{"compound": "tetragonal Ni4Pt5 (110)", "space_group": "I4/mmm", "system": "film thickness 5.7 Å", "method": "r2SCAN meta-GGA", "near-Fermi-level density of states (DOS, window half-width ≈ 0.2 eV) [states/eV per atom]": 1.175, "spin polarization near the Fermi level [%]": -57.24, "highest spin magnetic moment among all atomic sites [μ_B]": 1.050}
{"compound": "Cu2Ag3Al4", "space_group": "Fmm2", "method": "EAM (force field)", "polycrystalline shear wave velocity [km/s]": 2.425, "Debye temperature (elastic) [K]": 323.8}
{"compound": "ilmenite-type zinc metasilicate", "system": "Sn dopant on a Si site, Sn doping level: 7.14%", "method": "AK13", "computed max. energy gap near EF [eV]": 4.677, "computed energy gap between occupied and unoccupied states [eV]": 4.677}
{"compound": "tetragonal Ga4NPAs2", "space_group": "I-42m", "method": "AM05", "heat of formation [eV/atom]": -0.30}
{"compound": "tetragonal GaAgMg2S4", "space_group": "I-42m", "method": "DFT (PBEsol)", "low-frequency dielectric constant": 7.9}
{"compound": "tetragonal Co3Ti5", "space_group": "P4/mmm", "system": "W dopant on a Ti site (site 1 of 3), 1 out of 20", "method": "OFR2", "near-Fermi-level density of states (DOS, window half-width ≈ 0.4 eV) [states/eV per atom]": 0.841, "spin polarization near the Fermi level [%]": 19.09, "highest spin magnetic moment among all atomic sites [μ_B]": 0.970}
{"compound": "Sr2LaTe3", "space_group": "P-3m1", "system": "(11-20) surface, 9.2 Å film", "method": "r2SCAN meta-GGA", "E_vac − EF [eV]": 2.68}
{"compound": "hexagonal NbBC", "space_group": "P-6m2", "method": "DFT (PBEsol)", "remark": "doubtful: the cell and its end members may not have kept one structure", "energy of mixing ΔE_mix (reference states: NbB2 and NbC2, both in space group P63/mmc) [meV per atom]": -247.6}
{"compound": "monoclinic WB (tungsten monoboride)", "space_group": "C2/c", "system": "Pt dopant on a W site, 1 out of 14", "method": "r2SCAN+SOC", "substitution energy E_sub [eV]": 2.02}
{"compound": "rhombohedral SnGe4Se4Te (11-20)", "space_group": "R3m", "system": "film thickness 8.0 Å", "method": "LAK", "CBM depth below vacuum [eV]": 3.94}
{"compound": "Zr2TiGa2", "space_group": "P4/mbm", "system": "(101) surface, 8.3 Å film", "method": "PET-OMat-S (machine-learned potential)", "surface energy per unit area [J m-2]": 1.83}
{"compound": "cubic AuBaGe", "space_group": "P213", "system": "Pt dopant on an Au site, Pt doping level: 12.5%", "method": "BEEF-vdW", "near-Fermi-level density of states (DOS, window half-width ≈ 0.4 eV) [states/eV per atom]": 0.486}
{"compound": "ScIrGa", "space_group": "Pnma", "system": "(100) surface, 12.6 Å film", "method": "optB86b-vdW", "remark": "doubtful: it includes the strain energy of another functional's geometry", "surface energy per unit area [J m-2]": 1.70}
{"compound": "La6GeTe3S2", "space_group": "C2/m", "system": "P substituting for Te (site 2 of 2), 1 in 9", "method": "r2SCAN+SOC", "remark": "doubtful: it includes the strain energy of another functional's geometry", "substitution energy E_sub [eV]": 0.23}
{"compound": "orthorhombic NiSc2As (010)", "space_group": "Amm2", "system": "film thickness 9.1 Å", "method": "HSE06 hybrid DFT", "computed bandgap [eV]": 0.00}
{"compound": "TaRuAu", "space_group": "I4mm", "method": "MACE-MPA-0 (machine-learned potential)", "isotropic shear modulus μ (Hill approximation) [GPa]": 72.09, "polycrystalline Young's modulus (Hill) [GPa]": 193.1, "stiffness matrix element C11 [GPa]": 261.4, "stiffness matrix element C12 [GPa]": 204.2, "stiffness matrix element C13 [GPa]": 148.0, "stiffness matrix element C33 [GPa]": 282.5}
{"compound": "cubic AuCo4Zr", "space_group": "F-43m", "system": "neutral Au vacancy, 24-atom host supercell", "method": "HSE06 hybrid DFT", "near-Fermi-level density of states (DOS, window half-width ≈ 0.4 eV) [states/eV per atom]": 0.380, "spin polarization near the Fermi level [%]": -22.42, "highest spin magnetic moment among all atomic sites [μ_B]": 2.053}
{"compound": "tetragonal InCuNi2 (100)", "space_group": "I-4m2", "system": "film thickness 7.5 Å", "method": "HSE06 hybrid DFT", "remark": "doubtful: it includes the strain energy of another functional's geometry", "surface energy per unit area [J m-2]": 1.58}
{"compound": "Mg7CuO8", "space_group": "P4/mmm", "system": "neutral Mg vacancy (site 2 of 4), 64-atom cell", "method": "HISS", "near-Fermi-level density of states (DOS, window half-width ≈ 0.4 eV) [states/eV per atom]": 0.104}
{"compound": "trigonal AuSb4Te7", "space_group": "P-3m1", "method": "r2SCAN+D3(BJ)", "unit-cell edge length a [Å]": 4.252, "c lattice constant [Å]": 23.68}
{"compound": "monoclinic IrSr3O6", "space_group": "C2/m", "method": "MS0", "net magnetic moment μ [Bohr magnetons per atom]": 0.30}
{"compound": "monoclinic LaBaF5", "space_group": "C2/c", "method": "B1WC", "computed max. energy gap near EF [eV]": 8.960, "computed energy gap between occupied and unoccupied states [eV]": 8.960}
{"compound": "orthorhombic GaInSe3", "space_group": "Cmc21", "system": "nanosheet, 2 layers thick", "method": "PET-OMat-S+D3(BJ) (machine-learned potential)", "cleaving energy [J m-2]": 0.33}
{"compound": "trigonal Ti3MnC2As2", "space_group": "P3m1", "system": "neutral As self-interstitial, 32-atom cell, chemical potentials of the pure elements", "method": "HSE06 hybrid DFT", "remark": "doubtful: it includes the strain energy of another functional's geometry", "ΔEf [eV]": 6.48}